First-principles data

amorphous InGaZnO4 of low density (5.53 g/cm³), Ga atom (bonded to 4 O; to 5 O without the defect; 2.24 Å from the defect) at an O vacancy (charge +2; the missing O was bonded to 2 Ga and 3 Zn; nearest metals Zn at 2.1 Å, Ga at 2.2 Å, Zn at 2.4 Å, Zn at 2.4 Å and Ga at 2.8 Å) by HSE06 on r2SCAN geometries (remark: such values missed their lab check; a learned potential made the glass; includes a lasting rearrangement of the glass) → quadrupole coupling C_Q of ⁷¹Ga -18.1 MHz